DFT results

Crystal, Space group, Method, E_form [eV/atom]
ordered W1.5Mo1.5Ni, "P4mm, #99", r2SCAN+rVV10, 0.2